DFT results

Formula & Space group & observed & Theory & Result \\
\hline
RbGaGe & P63/mmc & - & SevenNet-0+D3(BJ) (machine-learned potential) & single-crystal elastic constant C44 8.23 GPa; Hill-averaged Poisson ratio 0.310; v$_L$ (polycrystal) 3.261 km s⁻¹; transverse sound velocity v$_t$ of the polycrystalline aggregate 1.712 km s⁻¹; Debye temperature (elastic) 183.7 K \\
cubic SrAl$_2$O$_4$ & Fd-3m & - & GGA-PBEsol & single-crystal elastic constant C44 64.93 GPa; Hill-averaged Poisson ratio 0.400 \\
ScZn3GaO6 & R3m & - & MACE-MPA-0 (machine-learned potential) & single-crystal elastic constant C44 41.80 GPa; Hill-averaged Poisson ratio 0.343; v$_L$ (polycrystal) 6.496 km s⁻¹; transverse sound velocity v$_t$ of the polycrystalline aggregate 3.175 km s⁻¹; Debye temperature (elastic) 463.9 K \\
tetragonal ZrRuZn$_2$ & P4/mmm & - & PET-OMat-S (machine-learned potential) & single-crystal elastic constant C44 58.48 GPa; Hill-averaged Poisson ratio 0.360 \\
rhombohedral Hf$_2$CdC & R3m & - & PET-OMAD-S (machine-learned potential) & single-crystal elastic constant C44 39.38 GPa; Hill-averaged Poisson ratio 0.287; v$_L$ (polycrystal) 3.969 km s⁻¹; transverse sound velocity v$_t$ of the polycrystalline aggregate 2.170 km s⁻¹; Debye temperature (elastic) 279.3 K \\
tetragonal MgAgZn$_2$Se$_4$ & I-42m & - & PET-OMAD-S (machine-learned potential) & single-crystal elastic constant C44 20.97 GPa; Hill-averaged Poisson ratio 0.387; v$_L$ (polycrystal) 3.857 km s⁻¹; transverse sound velocity v$_t$ of the polycrystalline aggregate 1.656 km s⁻¹; Debye temperature (elastic) 193.4 K \\
HgZn2S3 & R3m & - & MACE-MPA-0 (machine-learned potential) & single-crystal elastic constant C44 21.75 GPa; Hill-averaged Poisson ratio 0.325; v$_L$ (polycrystal) 4.209 km s⁻¹; transverse sound velocity v$_t$ of the polycrystalline aggregate 2.145 km s⁻¹; Debye temperature (elastic) 253.9 K \\
tetragonal Ag$_3$CuAl$_4$ & P4/mmm & - & PET-OMAD-S (machine-learned potential) & single-crystal elastic constant C44 12.83 GPa; Hill-averaged Poisson ratio 0.396; v$_L$ (polycrystal) 4.567 km s⁻¹; transverse sound velocity v$_t$ of the polycrystalline aggregate 1.897 km s⁻¹; Debye temperature (elastic) 256.9 K \\
tetragonal Bi$_2$O$_2$Se & I4/mmm & Poisson's ratio 0.36, longitudinal speed of sound 3541 m/s, transverse speed of sound 1637 m/s & GGA-PBEsol & single-crystal elastic constant C44 21.22 GPa; Hill-averaged Poisson ratio 0.319; v$_L$ (polycrystal) 3.743 km s⁻¹; transverse sound velocity v$_t$ of the polycrystalline aggregate 1.928 km s⁻¹; Debye temperature (elastic) 244.1 K \\
tetragonal ScHfPtZn & P4mm & - & GGA-PBEsol & single-crystal elastic constant C44 66.01 GPa; Drude plasma energy ħω_p averaged over directions 3.796 eV; bare in-plane plasma frequency ω$_p$,ab 4.095 eV; Drude plasma energy ħω_p along the c axis 3.115 eV; ρ$_{0λ}$ averaged over transport directions 16.39 10⁻¹⁶ Ω m²; ρλ perpendicular to the c-axis 14.57 10⁻¹⁶ Ω m² \\
ordered HgS0.25Se0.25Te0.5 & P3m1 & - & GGA-PBEsol & single-crystal elastic constant C44 11.54 GPa; Hill-averaged Poisson ratio 0.368; v$_L$ (polycrystal) 2.856 km s⁻¹; transverse sound velocity v$_t$ of the polycrystalline aggregate 1.305 km s⁻¹; Debye temperature (elastic) 139.8 K \\
tetragonal Ga$_5$PAs$_4$ & I-4m2 & - & PET-MAD-S 1.6 (machine-learned potential) & single-crystal elastic constant C44 53.76 GPa; Hill-averaged Poisson ratio 0.236; Vickers hardness H$_V$ from an empirical formula 6.327 GPa; v$_L$ (polycrystal) 4.891 km s⁻¹; transverse sound velocity v$_t$ of the polycrystalline aggregate 2.877 km s⁻¹; Debye temperature (elastic) 337.4 K \\